Computed values

first intermediate in the aqueous cleavage of the Si-H bond of SiH(OH)2-H by OH⁻, 3 further explicit waters, etchant at 1 mol/L, associative path; at this point: adduct; B3LYP-D4/C-PCM; Si(central)–H(leaving) bond length 1.519 angstrom
the transition state of the gas-phase protolysis SiH2ClN(CH3)2 + HCl → SiHCl2N(CH3)2 + H2, singlet path; ωB97X-D3(BJ); breaking Si–H bond length 1.72 angstrom; Si-H Mayer bond order (breaking bond) 0.40; breaking H–Cl bond length 1.74 angstrom; H-Cl Mayer bond order (breaking bond) 0.25; forming Si–Cl bond length 2.53 angstrom; Mayer bond index for the forming Si-Cl bond 0.57
first transition state in the aqueous cleavage of the Si-H bond of Si(OH)3-H by F⁻ with NH4⁺, 3 further explicit waters, etchant at 1 mol/L, its parts already together, associative path; at this point: Si-F forms; B3LYP-D4/C-PCM; Si(central)–H(leaving) bond length 1.471 angstrom; abs(ν_imag) 113 1/cm; forming Si–F bond distance 2.152 angstrom; entering group–reaction centre–leaving group angle 78 degrees
the gas-phase oxidative addition RhCp + SiHCl3 → RhH(SiCl3)Cp; ωB97X-D3(BJ) (remark: an atom bridges the metal and another atom in the product); d(Si–H) of the broken bond in the product 2.25 angstrom; residual Si···H Mayer bond order in the product after cleavage of that bond 0.16; new Rh–Si bond length in the product 2.18 angstrom; Rh–Si Mayer bond order in the product (new bond) 0.99; new Rh–H bond length in the product 1.56 angstrom; Rh–H Mayer bond order in the product (new bond) 0.76
gas-phase protolysis SiH3N(CH3)2 + (CH3)3CNH2 → SiH2(N(CH3)2)(NHC(CH3)3) + H2; ωB97X-D3(BJ); r(Si–H) of the reacting bond in the first reactant 1.49 angstrom; Mayer bond order of the reacting Si-H bond in the first reactant 0.95; Hirshfeld partial charge on the Si atom of the first reactant 0.34 e; length of the reacting H–N bond in the second reactant 1.02 angstrom; Mayer bond order (MBO) of the reactive H–N bond in the second reactant 0.99
fifth transition state in the aqueous oxidation of the Si-H bond of SiH(NH2)2-H (a cluster model of hydrogen-rich nitride or polysilazane) by H2O2, 3 further explicit waters, etchant at 1 mol/L, multistep oxidation; at this point: H-O forms, Si-H breaks and O-O breaks; B3LYP-D4/C-PCM; Si(central)–H(leaving) bond length 1.602 angstrom; abs(ν_imag) 707 1/cm